Simulation summary

Crystal	Space group	System	Functional	Surface energy [J/m²]
tetragonal TiFeSb$_4$ (titanium iron antimonide)	I422	(100) face, 13.3 Å slab	GGA-PBE	0.56
hexagonal ordered Sn$_{0.5}$Si$_{0.5}$C (11$\bar{2}$0) surface	P6$_3$mc	8.4 Å slab	GGA-PBE	1.64
monoclinic Mg$_2$Zn intermetallic	C2/m	(001) face, 14.2 Å slab	MACE-MPA-0 (machine-learned potential)	0.68
orthorhombic CoNiSi$_2$ (cobalt nickel silicide)	Pmm2	(110) face, 8.6 Å slab	SevenNet-l3i5 (machine-learned potential)	0.99
B1 HfN (001) surface	-	9.1 Å slab	SevenNet-l3i5 (machine-learned potential)	1.33
orthorhombic ZnSb (001) surface	Pbca	12.1 Å slab	GGA-PBEsol	0.36
orthorhombic LaTh$_3$Zn$_2$ intermetallic	Fmm2	(110) face, 9.7 Å slab	r²SCAN	1.12
orthorhombic ordered Hf$_{0.5}$Ti$_{0.5}$Si (010) surface	Pmn2$_1$	19.9 Å slab	PET-OMAD-S (machine-learned potential)	2.55